Computed values

Compound; Symmetry; Functional; Remark; Formation energy [eV per atom]
In3Ga2As4Sb; Cm; vdW-DF3-opt2; doubtful: it includes the strain energy of another functional's geometry; -0.19
Ni6Rh3V2Ta; C2/m, monoclinic; r2SCAN+rVV10; -; -0.33
TiPb3O5; P2_1, monoclinic; rMS-RPBEl; doubtful: it includes the strain energy of another functional's geometry; -1.59
Nb4W3; Cm; DFT-HSE06; doubtful: it includes the strain energy of another functional's geometry; -0.04